Simulation summary

Crystal & System & Method & Remark & Quadrupole coupling C_Q of ⁶⁷Zn [MHz] & Field-gradient asymmetry η \\
\hline
amorphous phase of InGaZnO₄ (3 K/ps quench) & Zn atom (neighbours O at 1.90, 1.95, 2.03 and 2.05 Å; nearest metal In at 2.97 Å; 2.39 Å from the defect) at interstitial H (charge +1; as a hydroxyl; nearest metals Zn at 2.4 Å, Zn at 2.4 Å, In at 2.5 Å, Ga at 2.6 Å and Ga at 2.9 Å) & LAK on r2SCAN geometries & such values missed their lab check; a learned potential made the glass; includes a lasting rearrangement of the glass & -20.3 & 0.37 \\